zinc-blende CdSe (F-43m): calculated and measured properties

Density. Calculations give 5.6 g/cm³ with r²SCAN+rVV10, 5.48 g/cm³ with HSE06, 5.585 g/cm³ with r²SCAN+D3(BJ), 5.837 g/cm³ with LDA, 5.73 g/cm³ with HSE06+D3, 5.57 g/cm³ with r²SCAN+D4, 5.628 g/cm³ with PBEsol, 5.509 g/cm³ with r2SCAN, 5.68 g/cm³ with HSEsol and 5.331 g/cm³ with PBE. Experiment gives 5.66 g/cm³ (zinc blende), 5.74 g/cm³ (zincblende, 300 K) and 5.67 g/cm³ (zincblende).

Lattice constant a. Calculations give 6.111 Å with PBE+D3, 6.26 Å with revPBE, 6.101 Å with r²SCAN+D3, 6.016 Å with LDA, 6.143 Å with revTPSS, 6.138 Å with r2SCAN, 6.104 Å with AM05, 6.138 Å with PBE0, 6.09 Å with PBEsol, 6.201 Å with PBE, 6.111 Å with r²SCAN0, 6.106 Å with r²SCAN+D3(BJ), 6.144 Å with HSE06 and 6.214 Å with rVV10. In the lab it is 6.05 Å (β (cubic)), 6.07 Å (cubic), 6.052 Å (cubic) and 6.077 Å (zinc blende).

Electron mobility at 300 K. Calculations give 751.3 cm²/(V s) with PBEsol on HSE06 bands + spin-orbit coupling. Measurements give 500 cm²/(V s) (β, single crystal, 300 K, largest measured, nearly pure).

Band gap. Calculations give 1.42 eV with evGW0@r²SCAN, 1.84 eV with GW (G₀W₀@HSE06), 1.21 eV with GW (G₀W₀@PBEsol), 2.08 eV with PBE0@PBE, 1.54 eV with GW (G₀W₀@r²SCAN), 0.37 eV with LDA, 1.83 eV with rMGGAC, 0.47 eV with PBEsol, 1.49 eV with HSE06, 1.91 eV with mBJ, 0.28 eV with LDA (VWN), 0.57 eV with PBE+D3(BJ), 1.27 eV with GW (G₀W₀@PBE) and 2.40 eV with r²SCAN0. In the lab it is 1.7 eV (sphalerite, 300 K, direct).

Pressure slope of the gap. Calculations give 40.1 meV/GPa with r²SCAN+rVV10. Measurements give 58 meV/GPa (zincblende).

Hole mobility at 300 K. Calculations give 49.81 cm²/(V s) with PBEsol on HSE06 bands + spin-orbit coupling. Measurements give 10 cm²/(V s) (zincblende, intrinsic).